{"compound": "α-quartz O2Si", "space_group": "P3221, No. 154", "system": "S dopant on an O site adjacent to an O vacancy defect (S(O)–Vac(O)), q = -1, S = 1/2, approximately C1 symmetry", "method": "PBEsol on HSE06 geometries", "remark": "a lower, rearranged state exists", "N↑ − N↓ summed over all O atoms [electrons]": 0.32, "N↑ − N↓ summed over all S atoms [electrons]": 0.04, "N↑ − N↓ summed over all Si atoms [electrons]": 0.65}
{"compound": "rutile O2Sn", "system": "W dopant on a Sn site (W(Sn)), charge +1, spin 1/2, about D2h symmetry", "method": "r2SCAN on HSE06 geometries", "remark": "sensitive to the k-mesh", "N↑ − N↓ summed over all O atoms [electrons]": 0.19, "N↑ − N↓ summed over all Sn atoms [electrons]": 0.08, "N↑ − N↓ summed over all W atoms [electrons]": 0.73}